First-principles data

[PET-OMAD-S+D3(BJ) (machine-learned potential)] Hg2 Mg1 Te6 Zn3 (space group P3m1, trigonal): volume = 30 Å³/atom
[PBEsol] Al1 Pt1 W1 (space group P4/nmm, tetragonal): resistivity from phonons at 300 K (in the basal plane) = 10.52 μΩ cm, resistivity from phonons at 300 K (along c) = 31.01 μΩ cm, electron-phonon coupling constant λ = 0.403, electrons' mean free path at 300 K = 11.36 nm
[r²SCAN+rVV10] CaCdO2 (space group P3121): formation energy = -2.1 eV/atom
[HSE06] Sn2AsS (space group R-3m), -3.6% uniaxial strain along [11-20] (remark: without LO-TO splitting): highest zone-center phonon frequency = 163 cm-1
[PBEsol] Au1 Zr1 (space group Pmma, orthorhombic): density of states within about 0.2 eV of the Fermi level = 1.020 states/eV per atom, mean Fermi velocity = 3.429 10⁵ m/s, Drude plasma energy (mean over directions) = 4.994 eV, resistivity times mean free path, ρλ (mean over directions) = 9.335 10⁻¹⁶ Ω m²
[HSE06] Hf1 N3 Nb1 Zr1 (space group P3m1, trigonal): volume = 11 Å³/atom
[vdW-DF3-opt1] Al1 Ca3 (space group Pm3̄m, cubic): lowest optical phonon at the zone centre (negative if imaginary) = 117.4 cm⁻¹
[LDA] ordered MgS₀.₂₅Se₀.₅Te₀.₂₅ (space group Pmm2, orthorhombic): static dielectric constant = 7
[vdW-DF2] ordered LaCuGe₀.₅Si₀.₅ (space group P4mm, tetragonal), on the lattice of La2Ru2GeSi: density of states within about 0.2 eV of the Fermi level = 0.541 states/eV per atom
[HSE06] H6 K1 Rh1 Sr1 (space group F4̄3m, cubic), +3% biaxial strain in the (110) plane: calculated smallest direct gap = 4.349 eV
[vdW-DF3-opt1] L12 titanium trialuminide, +0.5% uniaxial strain along [110]: lowest optical phonon at the zone centre (negative if imaginary) = 253.4 cm⁻¹
[GFN1-xTB (tight binding)] ordered In₀.₅Al₀.₅P₀.₇₅As₀.₂₅ (space group P4̄m2, tetragonal), -1.5% uniaxial strain along [110]: volume = 24 Å³/atom